crystal; symmetry; method; V/N [Å³ per atom]
tetragonal U2Rh2In; P4/mbm; PBEsol; 20
monoclinic Nb2Co2Al; C2/m; PBEsol; 14